{"formula": "N-doped 4H-SiC (P6₃mc, 3.0×10²¹ cm⁻³, 6.25% of C sites substituted)", "case": "ordered neutral k-site dopants, 4 Si neighbors, undoped-host lattice (r2SCAN), site sym. 3m, w/o SOC", "xc": "r2SCAN", "remark": "not checked against measurements; another form is close in energy, and other methods may prefer it", "free-electron count per dopant": 1}
{"formula": "R3m InGaZnO4 with Ti substituted for 6.25% of the In atoms (7.7×10²⁰ cm⁻³)", "case": "crystalline, separate Ga and Zn layers, periodic dopants (q = 0), undoped r2SCAN cell, w/o SOC", "xc": "LAK on r2SCAN geometries", "remark": "not checked against measurements; one dopant per cell can't show mixed charge states; dopant states pin the Fermi level, so the carrier count is an estimate", "free-electron count per dopant": 0.87}
{"formula": "InAs (F-43m) with Ge on 1.56% of the In sites (2.8×10²⁰ cm⁻³)", "case": "periodic array of neutral dopants, at the undoped r2SCAN+rVV10 lattice, no spin-orbit coupling", "xc": "TASK on r2SCAN geometries", "remark": "not checked against measurements", "free-electron count per dopant": 1}
{"formula": "In2O3 (Ia-3) with Sn on 1.56% of the In sites (4.8×10²⁰ cm⁻³)", "case": "periodic array of neutral dopants, site beside 6 O, at the undoped r2SCAN lattice, site symmetry -3, no spin-orbit coupling", "xc": "LAK on r2SCAN geometries", "remark": "not checked against measurements; another form is close in energy, and other methods may prefer it", "free-electron count per dopant": 1}
{"formula": "Ta-doped In2O3 (Ia-3, 9.5×10²⁰ cm⁻³, 3.12% of In sites substituted)", "case": "periodic supercell, dopant charge state q = 0, site next to 6 O, undoped r2SCAN cell parameters, site point group 2, SOC not included", "xc": "LAK on r2SCAN geometries", "remark": "not checked against measurements; another form is close in energy, and other methods may prefer it", "free-electron count per dopant": 2}
{"formula": "R3m InGaZnO4 with Si substituted for 6.25% of the Zn atoms (7.7×10²⁰ cm⁻³)", "case": "Ga/Zn layer-ordered crystal, periodic neutral dopants on C_s sites, pristine r2SCAN cell, no SOC", "xc": "TASK on r2SCAN geometries", "remark": "not checked against measurements", "free-electron count per dopant": 2}
{"formula": "antimony-doped germanium (Fd-3m) with a substitutional dopant concentration of 8.1×10²⁰ cm⁻³ (1.85 at.%)", "case": "periodically repeated neutral dopants, lattice constants fixed at the undoped r2SCAN values, no SOC, L-point conduction band edge", "xc": "r2SCAN", "remark": "not checked against measurements", "free-electron count per dopant": 1}
{"formula": "P-doped SiGe (F-43m, 8.7×10²⁰ cm⁻³, 3.7% of Ge sites substituted)", "case": "ordered alloy supercell, periodic charge-neutral doping, pristine r2SCAN lattice constants, SOC not included", "xc": "TASK on r2SCAN geometries", "remark": "not checked against measurements", "free-electron count per dopant": 1}
{"formula": "Se-doped InAs (F-43m, 6.6×10²⁰ cm⁻³, 3.7% of As sites substituted)", "case": "periodically repeated neutral impurity, at the pure host's r2SCAN+rVV10 lattice constants, SOC not included", "xc": "TASK on r2SCAN geometries", "remark": "not checked against measurements", "free-electron count per dopant": 1}
{"formula": "R3m InGaZnO4 with Ti substituted for 6.25% of the Ga atoms (7.7×10²⁰ cm⁻³)", "case": "crystalline, separate Ga and Zn layers, periodic dopants (q = 0), undoped r2SCAN cell, w/o SOC", "xc": "TASK on r2SCAN geometries", "remark": "not checked against measurements; one dopant per cell can't show mixed charge states; dopant states pin the Fermi level, so the carrier count is an estimate", "free-electron count per dopant": 0.88}
{"formula": "Si3Ge (space group P-4m2) with 12.5% of the Ge atoms replaced by As (1.5×10²¹ cm⁻³)", "case": "ordered alloy supercell, periodic charge-neutral doping, pristine r2SCAN lattice constants, SOC not included", "xc": "HSE06 on r2SCAN geometries", "remark": "not checked against measurements", "free-electron count per dopant": 1, "calculated band gap of the pristine host [eV]": 0.905}
{"formula": "Si-doped In2O3 (Ia-3, 9.5×10²⁰ cm⁻³, 3.12% of In sites substituted)", "case": "periodic supercell, dopant charge state q = 0, site next to 6 O, undoped r2SCAN cell parameters, site point group -3, SOC not included", "xc": "LAK on r2SCAN geometries", "remark": "not checked against measurements; another form is close in energy, and other methods may prefer it", "free-electron count per dopant": 1}